DFT results

Q: What does r2SCAN with HSE06 band edges + a hydrogenic model with r2SCAN's band mass give for the Nb_In defect in bixbyite In₂O₃ (Ia-3, #206) (Wyckoff 24d, CN = 6 (O), d_avg = 2.19 Å) (remark: less sure for a partly filled d or f shell; the host's gap may be too narrow)?
A: The double donor level (2+/+) above Ev is 2.50 eV, the double donor level (2+/+) below Ec is 0.10 eV, the donor level (+/0) above Ev is 2.58 eV and the donor level (+/0) below Ec is 0.03 eV.

Q: What does r2SCAN+rVV10//rev-vdW-DF2 give for solid Co(C6H10)(C5H5) (C6H10 has SMILES C=C(C)C(=C)C) (molecular crystal, space group P21/c, 4 formula units per primitive cell) (remark: the same calculation in rev-vdW-DF2 missed its lab check on differences between like compounds)?
A: The static sublimation energy without vibrational contributions is 93.8 kJ mol⁻¹ and the molar enthalpy of sublimation at T = 298 K is 87.7 kJ mol⁻¹.

Task: estimate the HSE06 result for Cr on Ba's site in rhombohedral BaTiO3 (R3m) (remark: a further charge may be stable; a charge may not be stable; this method missed its lab check).
Answer: most positive stable charge state 4 e

Q: What does r2SCAN molecular dynamics give for one impact of a neutral 25 eV Ar atom on clean Si(100)-p(2×2) asymmetric-dimer surface after addition of 13.5 F/nm² (incident along the normal, aimed at a point 0.1 Å from the middle of the widest gap between the top atoms, on a line that passes 1.44 Å from F 0.5 Å below the top and 0.89 Å from Si 3.5 Å below the top, slab at 0 K, depths below the host's highest atom, negative above it) (remark: one trajectory, not a mean)?
A: The distance from the impinging particle to its closest neighbor after 38.7 fs of simulation time is 2.33 angstrom, the distance from the impinging particle to its closest neighbor after 46.1 fs of simulation time is 2.09 angstrom, the distance from the impinging particle to its closest neighbor after 55.5 fs of simulation time is 1.70 angstrom, the distance from the impinging particle to its closest neighbor after 181.6 fs of simulation time is 2.70 angstrom, the distance from the impinging particle to its closest neighbor after 358.5 fs of simulation time is 3.01 angstrom and the distance from the impinging particle to its closest neighbor after 469.5 fs of simulation time is 2.47 angstrom.

Task: estimate the r2SCAN ΔSCF on r2SCAN+rVV10 geometries result for a Si atom (bonded to 2 H and 2 Cl) of intact adsorbed SiH2Cl2 on (0001) face of ruthenium with 25% of its hcp hollows filled by oxygen in a 2×2 superstructure (adsorbate coverage of 0.99 per nm²) (remark: its lab check passed, but had no case like this; at best metastable, as a reacted form is lower).
Answer: Si 2p3/2 binding energy (referenced to the Fermi level, calibrated to one measured line) 102.00 eV

Q: What does r2SCAN on HSE06 geometries give for the Cl_O defect in monoclinic ZrO₂ (charge 0, spin 1/2, on the O site with 3 Zr at a mean 2.09 Å, about C1 symmetry, nucleus: Zr with 7 O at 2.06 to 2.30 Å, 3.3 Å from the atom with the most spin) (remark: hardly checked against measurements for such a metal; much of the isotropic part may be the PAW potential's error; the isotropic part is numerically unsure by about 3 MHz; the orbital term is left out, and may be large; the isotropic part lacks core polarization; in a test radical the isotropic part was over 25% off the all-electron value)?
A: The a_iso(⁹¹Zr) is 4.98 MHz.

Q: What does HSE06 on r2SCAN+rVV10 geometries give for monoclinic (P21/c) ZrO2 with Ba on 3.12% of the cation sites and compensating vacancies on 1.56% of the O sites (clamped to the polar phase's (001) plane at +2% biaxial strain, in its own lowest orientation, one quasi-random Zr31BaO63 cell) (remark: not checked against measurements)?
A: The total energy relative to the ferroelectric orthorhombic (Pca2_1) film is -76.6 meV per formula unit.

Q: What does PBEsol ΔSCF on r2SCAN+rVV10 geometries give for an Ir atom (bonded to 6 C, and to 3 Ir of the surface) of intact adsorbed (1,3-cyclohexadiene)(methylcyclopentadienyl)iridium on bare Ir(111) surface (adsorbate coverage of 0.98 per nm²) (remark: not checked against measurements; partly dissociated, with a bond stretched by over 18%; less sure for a transition metal in a compound)?
A: The core-level Ir 4f7/2 binding-energy shift (relative to Ir bonded to 9 C in gaseous Ir(MeCp)(chd), after adding the adsorbate-free surface's work function) is 0.23 eV.

Q: What does RPBE//r2SCAN+rVV10 give for the reaction Cl* + H* → HCl(g) (recombinative desorption) at an adatom and the nearest rest atom (Ge-Cl and Ge-H) on otherwise adsorbate-free Si(111)-2×2 with adatoms (1.54 nm² supercell) (remark: not checked against measurements)?
A: The ΔE to the non-interacting products (reaction energy) is 1.20 eV, the reaction energy, final state = products on the surface before desorption is 1.63 eV and the energy required to desorb the gaseous product is -0.43 eV.

Task: estimate the DD-PBE0 result for O-site N in amorphous In-Zn mixed oxide ([In]:[Zn] = 1:3) (O site, first-shell Zn at 1.92, 1.96, 1.99 and 2.02 Å in the undefected cell) (remark: a learned potential made the glass; not checked against measurements, and a related check on crystals missed; a single hole may be bound too weakly; one site in one model).
Answer: effective Hubbard correlation energy U of the defect -0.21 eV

Q: What does PBEsol (partly with r2SCAN force constants) + T-matrix and Boltzmann transport give for the S_O defect in MgO (uncharged defects at 1E20/cm3, 300 K, relaxation-time approx.) (remark: the same calculation in r2SCAN missed its lab check)?
A: The frequency below which phonons carry 50% of the heat is 5.4 THz and the phonon mean free path at 50% cumulative thermal conductivity is 37 nm.

Q: What does optB88-vdW//rev-vdW-DF2 give for the decomposition of surface-bound NH₃ to surface-bound NH₂ and hydrogen adatom on Mo(111) (remark: the same calculation in rev-vdW-DF2 missed its lab check)?
A: The activation energy (Ea) relative to the adsorbed reactant state is 0.84 eV and the apparent activation energy relative to the gas-phase reactant is -0.26 eV.

Task: estimate the r²SCAN result for one N atom replacing one O atom in a-Ga₂O₃ (O site, originally CN = 3 with r(O–Ga) = 1.81, 1.89, 1.90 Å) (remark: a learned potential made the glass; not checked against measurements, and a related check on crystals missed; the RPA puts such levels lower in energy; one site in one model).
Answer: transition level (+/−) below Ec 1.15 eV

Task: estimate the harmonic transition-state theory on RPBE//rev-vdW-DF2 result for the reaction AlCl3F* → AlCl3* + F* on Al-terminated RuAl(100).
Answer: log10 of the forward rate constant in s⁻¹ at 200 °C 7.5, log10 of the forward rate constant in s⁻¹ at 300 °C 8.5, log10 of the forward rate constant in s⁻¹ at 400 °C 9.2 and log10 of the backward rate constant in site⁻¹ s⁻¹ at 300 °C and unit coverages 8.7

Task: estimate the DD-r2SCAN result for In on C's site next to a vacancy of C in C (Fd-3m) (in the lowest form on its migration path) (remark: the same calculation in r2SCAN missed its lab check).
Answer: relaxation volume (charge state +1, electron reservoir at the VBM) 9.1 Å³ and defect relaxation volume in charge state +1 at EF = E_CBM 9.9 Å³

Q: What does ωB97M-V//ωB97X-D3(BJ) give for the gas-phase dissociative electron attachment e⁻ + SeEtF → SeF⁻ + C2H5 (remark: not checked against measurements)?
A: The thermochemical threshold Eth(0 K) is 0.46 eV.

Q: What does r²SCAN give for a suspended (110)-oriented film, 1.21 nm in thickness, of Rh (Fm-3m, #225) (9-layer slab) (remark: magnetic here, unlike the bulk, perhaps spuriously; functionals differ widely on its moments)?
A: The density of states at the Fermi level is 1.30 states/(eV atom).

Task: estimate the rev-vdW-DF2//PBE0-D3(BJ) result for the gas-phase reaction Ta(N(CH3)2)5 → TaH(N(CH3)2)4 + CH3NCH2 (remark: not checked against measurements).
Answer: molar reaction enthalpy at 298 K 148.1 kJ mol⁻¹

Task: estimate the r²SCAN result for the Al-Mn pair (Al on Cu's site and Mn on Cu's site) in Cu (Fm-3m) (108-site supercell, 2.65 Å apart, on lattice sites 2.53 Å apart, sharing 4 host neighbours) (remark: this method missed its lab check on indium's pairs in Cu and Ag).
Answer: binding energy (positive for attraction) -0.088 eV

Q: What does r²SCAN give for an In atom (bonded to 5 O; to 6 O without the defect; 2.82 Å from the defect) at an O vacancy (charge +2; the missing O was bonded to 1 In and 2 Ga; nearest metals Ga at 1.7 Å, Ga at 2.1 Å, In at 2.8 Å, Zn at 3.0 Å and Ga at 3.4 Å) in non-crystalline In–Ga–Zn oxide with [In]:[Ga]:[Zn] = 1:4:1 (remark: such values missed their lab check, which had only other elements; a learned potential made the glass)?
A: The ¹¹⁵In quadrupole coupling C_Q (eQV_zz/h) is -261 MHz and the η (EFG) is 0.33.

Q: What does HSE06 on r2SCAN geometries give for heavily doped InGaZnO₄ (R3m) in which 1.4×10²¹ hafnium atoms per cm³ replace 11.1% of the zinc atoms (ordered uncharged dopants in a crystal with separate gallium and zinc layers, r2SCAN-optimized lattice of the undoped material, spin-orbit effects ignored) (remark: this method missed its lab check)?
A: The optical bandgap increase with EF raised rigidly in the undoped host bands to give the same electron count is 1.902 eV, the optical effective mass of the undoped host in the rigid-band approximation at the same electron concentration is 0.619 m0 and the rigid-band unscreened plasma energy of the pristine host at equal electron density is 2.46 eV.

Task: estimate the binary-encounter-Bethe (BEB) theory on Hartree-Fock orbitals with an ωB97M-V threshold result for gaseous IrMeF2 (name: difluoro(methyl)iridium) (remark: not checked against measurements; Hartree-Fock's electronic state may differ from DFT's).
Answer: peak total electron-impact ionisation cross-section 9.41 Å² and energy of the electron-impact ionisation cross-section maximum 95 eV

Q: What does r²SCAN give for Sb_Si at the CoSi₂(111)/β-Si₃N₄(0001) coincidence interface (Si-terminated CoSi₂) (most stable solute position, Γ = 1/0.49 atoms/nm², 4:1 interface supercell, twisted by 0°, Si₃N₄ lattice strained -1.2% and -1.2%) (remark: an idealized interface, with no sites tried inside the Si3N4)?
A: The minimum Sb-Co distance from the solute is 2.37 angstrom, the minimum Sb-Si distance from the solute is 2.78 angstrom, the Bader charge of the antimony solute is 0.30 e and the Voronoi volume of the Sb solute is 15.5 Å³.

Q: What does r2SCAN+rVV10 give for tetragonal P42/nmc ZrO₂ with Gd substituting 18.8% of the cation sites and charge-compensating vacancies on 4.69% of the O sites (relaxed lattice parameters and positions (zero stress), one Zr₂₆Gd₆O₆₁ SQS, no configurational averaging) (remark: the tetragonal cell is distorted, and is tetragonal only on average; nearer to cubic than to tetragonal)?
A: The ρ is 6.482 g cm⁻³ and the effective polar vibrational mode frequency is 235 cm⁻¹.

Q: What does r²SCAN give for a Zn atom (bonded to 5 O; 3.87 Å from the defect) at an O vacancy (charge +2; the missing O was bonded to 1 Ga and 2 Zn; nearest metals Zn at 2.3 Å, Zn at 2.6 Å, Zn at 2.7 Å, Zn at 2.7 Å and Ga at 3.1 Å) in amorphous GaZnO_x (Ga/Zn = 1/5) (remark: not checked against measurements; a learned potential made the glass; includes a lasting rearrangement of the glass; without the cell's charged background, about 0.2 eV higher per unit of positive charge; with the core hole its sign may differ)?
A: The Zn 1s binding energy shift in the initial-state approximation, relative to the Zn mean in the pristine film is -0.06 eV and the initial-state Zn 1s core-level binding energy shift relative to the same atom in the defect-free structure is 0.20 eV.

Task: estimate the LDA + Kubo-Greenwood on PBEsol geometries result for randomly distributed Al_Li substitutional defects in Al₃Li (Pm-3m, #221) (5.8 defects per 100 lattice sites, i.e. 23% of the Li sublattice, static lattice, directionally averaged) (remark: not checked against measurements).
Answer: ρ0 8.2 μΩ·cm and ratio of residual resistivity ρ0 to defect content 1.4 μΩ cm per % of sites

Q: What does r2SCAN + Boltzmann transport with a constant mean free path give for Pd₃Ga₇ (Im-3m, #229) (after r2SCAN structural relaxation) (remark: this method missed its lab check; the mean Hall coefficient's sign depends on the scattering that is assumed)?
A: The ordinary low-field Hall coefficient RH at 295 K (negative for electrons) is 2.32 ×10⁻¹⁰ m³/C.

Q: What does PBE0-D3(BJ)/SMD//B3LYP-D4 give for the breaking of the Si-N bond by F⁻(aq) in silicon nitride modeled as the cluster Si(NH₂)₂F-NHSiH₃ (extra explicit waters: 6, etchant: 1 M, mechanism: associative) (remark: this method missed its lab check; in ωB97M-V/SMD it lies below a neighboring minimum, so is no barrier from that side)?
A: The Gibbs energy of the sixth transition state relative to the separated reactants (H transfer, 25 °C) is -0.5 kJ/mol, the Gibbs energy of the seventh transition state relative to the separated reactants (H transfer, 25 °C) is 23.3 kJ/mol and the Gibbs energy of the ninth transition state relative to the separated reactants (Si-N breaks, 25 °C) is 36.8 kJ/mol.

Q: What does PBEsol give for the band of the Hf-O stretch of OH bonded to Hf (the higher in wavenumber of 2 such; one mode per cell) at the reacting site after the step Hf-O-H* + SiCl4 → Hf-O-SiCl3* + HCl (earlier: HfCl4 binds at O-H and loses Cl as HCl, then H2O replaces the grafted group's Cl with OH, releasing HCl (three times)) on OH-terminated α-cristobalite SiO₂(101) with 4.9 single Si-OH groups per nm² (1.6 nm² surface cell) (remark: such values missed their lab check in r2SCAN+rVV10; the product may have lower forms)?
A: The vibrational frequency in the harmonic approximation is 624 cm⁻¹.

Task: estimate the transition-state theory on optB88-vdW//r2SCAN+rVV10 result for the reaction Si(nPr)(OMe)3 → Si(nPr)(OMe)2* + OMe* (with further changes of bonds; Si(nPr)(OMe)3 = trimethoxy(propyl)silane) on a-HfO₂ slab with 6.7 surface OH per nm² (1.19 nm² surface unit cell, gas-phase pressure of 10 Pa) (remark: r2SCAN+rVV10 missed its lab check on sticking probabilities; a lower path may exist; one patch of a glass that a learned potential made; other bonds change too; the product can fall back, so it assumes a further step that takes 1 s; with estimated vibrations).
Answer: log10 of the net rate per site in s⁻¹ at 150 °C, ignoring competing reactions 0.5, log10 of the net rate per site in s⁻¹ at 250 °C, ignoring competing reactions -0.4, log10 of the net rate per site in s⁻¹ at 350 °C, ignoring competing reactions -3.3 and log10 of the net rate per site in s⁻¹ at 450 °C, ignoring competing reactions -5.5

Task: estimate the HSE06 result for a Ga dangling bond (backed by three N) with added OH near the interface of SiO2 on the polar faces of GaN (0.7 Å into the GaN from interface 1, the Ga face, (0001), of GaN against SiO2) (remark: one site in one model; the site was built around H, so may be tight; a lower structure may be missing; the defect moves or rebonds away from this site; not checked against measurements).
Answer: dissociation energy into the defect plus a free OH radical (positive if bound), charge +1 conserved 3.26 eV, binding energy (positive if bound) relative to a free OH radical (Fermi level at the VBM of GaN) 5.85 eV and binding energy (positive if bound) relative to a free OH radical (Fermi level at mid-gap of GaN) 4.24 eV

Task: estimate the r2SCAN+rVV10 result for In-doped layered hexagonal GaN (25% of cation sites, layers held flat) (relaxed lattice parameters and positions (zero stress), one Ga₃₆In₁₂N₄₈ SQS, no configurational averaging).
Answer: volume per cation site 24.04 Å³ and c/a ratio 1.409